GFN1-xTB (tight binding) gives In6AlGaN8 (Pm) a cell volume per atom of 16.0 A^3/atom. LDA predicts that the (001) α-PbO2-type SnO2 surface (7.9 Å thick film) has an E_vac − E_CBM of 6.86 eV. When SnO2 (P42/mnm) is measured, the electron affinity is 4.9 eV. r2SCAN gives zinc substituting for aluminum (ZnAl) (site 4 of 4) in monoclinic ordered AlP0.75As0.25 (Pm) (25% Zn doping) a cell parameter a of 6.452 Å, a b of 3.845 Å, a lattice parameter c of 6.745 Å, an average distance from the impurity site to the 4 nearest atoms of 2.392 Å and a change in average atomic volume of -0.650 %. LDA gives tetragonal cobalt zirconium silicide Co2ZrSi2 (I4/mmm) a density of states N(E) averaged over approximately EF ± 0.2 eV of 0.517 states/eV per atom. LAK predicts that Al3NPAs (P3m1) (remark: doubtful: it includes the strain energy of another functional's geometry) has a formation energy per atom of -0.58 eV per atom. PBEsol gives a neutral tantalum antisite on the niobium site (TaNb) in rhombohedral titanium tantalum niobium carbide Ti2TaNbC4 (R3m) (supercell size: 32 atoms, reference: pure elements) a formation enthalpy of -0.15 eV. PBE predicts that Hf substituting for Ti (next to 3 S and 3 Se) in Ti3SeS2 (P-6m2) (1 in 12) has a cell parameter a of 3.331 Å, a lattice parameter c of 9.911 Å, an average distance from the impurity site to the 6 nearest atoms of 2.593 Å and a change in average atomic volume of 1.429 %. optB88-vdW gives the neutral aluminum vacancy (VAl) in orthorhombic gallium aluminum antimonide Ga5Al2Sb7 (Imm2) (supercell size: 28 atoms, reference: pure elements) (remark: doubtful: it includes the strain energy of another functional's geometry) a formation enthalpy of 1.92 eV. revPBE predicts that LaNbInC (P63mc) has a density of states N(E) averaged over approximately EF ± 0.4 eV of 0.661 states/eV per atom. PBEsol predicts that Ca5Si3 (Fmmm) (remark: doubtful) has a density of states N(E) averaged over approximately EF ± 0.4 eV of 0.425 states/eV per atom. MACE-MPA-0 (machine-learned potential) predicts that the neutral nitrogen vacancy (VN) (site 6 of 8) in monoclinic ordered Ge0.5Si2.5N4 (Pm) (supercell size: 28 atoms, reference: pure elements) has a formation enthalpy of 4.73 eV. r2SCAN predicts that trigonal tin platinum selenide SnPtSe4 (P-3m1) has a density of states N(E) averaged over approximately EF ± 0.4 eV of 0.149 states/eV per atom.